Computed values

C2Cl4N3P in Cmcm, orthorhombic, +0.5% biaxial strain parallel to (001); mBJ; directionally averaged hole effective mass (harmonic mean) 2.507 m_e
C4H5BrClN3 in P-1, at 0.5 GPa; HSE06+D3(BJ) (remark: doubtful); directionally averaged hole effective mass (harmonic mean) 1.508 m_e
ordered Ba2.5Sr0.5Ti2O7 in Amm2, orthorhombic; LAK (remark: doubtful); directionally averaged hole effective mass (harmonic mean) 1.468 m_e
HgB2GeO6 in R-3, rhombohedral, -0.75% biaxial strain parallel to (11-20); r²SCAN (remark: doubtful); directionally averaged hole effective mass (harmonic mean) 1.709 m_e
BaTiV2O8 in P-3m1; r²SCAN (remark: doubtful); directionally averaged hole effective mass (harmonic mean) 2.160 m_e
C6H3Cl3 in C2/c, monoclinic, under 1 GPa; LDA; directionally averaged hole effective mass (harmonic mean) 1.727 m_e
ordered Zr0.5Ti0.5GeO4 in I-4, tetragonal, -1.2% biaxial strain parallel to (001); HSE06 (remark: doubtful); directionally averaged hole effective mass (harmonic mean) 1.555 m_e
CuAu-ordered In0.5Ga0.5P, keeping the InAlP2 lattice; r²SCAN; directionally averaged hole effective mass (harmonic mean) 0.202 m_e
monoclinic ZrO2; vdW-DF2 (remark: doubtful); directionally averaged hole effective mass (harmonic mean) 2.563 m_e
C11H15CuCl2N2O2 in P1, triclinic, under 1 GPa; mTASK; directionally averaged hole effective mass (harmonic mean) 3.751 m_e
Rb2CaSnTe4 in I-42m, tetragonal; r²SCAN (remark: doubtful); directionally averaged hole effective mass (harmonic mean) 1.217 m_e
BaHfS4 in C2/c, monoclinic; r²SCAN (remark: doubtful); directionally averaged hole effective mass (harmonic mean) 1.215 m_e
CsNaPdSe2 in Imm2, orthorhombic; r²SCAN; directionally averaged hole effective mass (harmonic mean) 0.930 m_e
ordered Mg5N2Se0.5S1.5 in P1, triclinic; GGA-PBEsol; directionally averaged hole effective mass (harmonic mean) 0.409 m_e; Hill shear modulus 43.44 GPa; E_Hill 111.6 GPa; Poisson's ratio (Voigt–Reuss–Hill average) 0.285; v_L (polycrystal) 7.054 km s⁻¹
post-aragonite CaCO3 in Pmmn, at 4 GPa; AM05 (remark: doubtful); directionally averaged hole effective mass (harmonic mean) 1.357 m_e
ordered Ba0.5Ca0.5SnO3 in Amm2, orthorhombic; mBJ; directionally averaged hole effective mass (harmonic mean) 1.681 m_e
Bi2WO6 in Aea2, orthorhombic, +1% biaxial strain parallel to (100); r²SCAN; directionally averaged hole effective mass (harmonic mean) 4.198 m_e; strain energy 1.104 meV per atom; mean in-plane stress σ_∥ (positive = tensile) 1.269 GPa
Cs2CdPH in P2_1/m, monoclinic; GGA-PBEsol (remark: doubtful); directionally averaged hole effective mass (harmonic mean) 2.404 m_e
Cs2H2Te in C2/c; GGA-PBEsol (remark: doubtful); directionally averaged hole effective mass (harmonic mean) 1.796 m_e
RbTaCl6 in Cmme, orthorhombic, under 2.5 GPa; r²SCAN+D3(BJ); directionally averaged hole effective mass (harmonic mean) 2.455 m_e
ordered Mg0.5Cd0.5Se in P-4m2, tetragonal, keeping the MgCdS2 lattice; r²SCAN; directionally averaged hole effective mass (harmonic mean) 0.445 m_e
RbK4CuSb2 in R-3m; rSCAN; directionally averaged hole effective mass (harmonic mean) 0.924 m_e
GeSeTe in P1; r²SCAN+D3(BJ) (remark: doubtful); directionally averaged hole effective mass (harmonic mean) 0.609 m_e
C7H9NO2S in P1, triclinic, -0.75% biaxial strain parallel to (100); rVV10 (remark: doubtful: the cell isn't fully relaxed); directionally averaged hole effective mass (harmonic mean) 3.499 m_e; strain energy 0.048 meV per atom; mean in-plane stress σ_∥ (positive = tensile) -0.198 GPa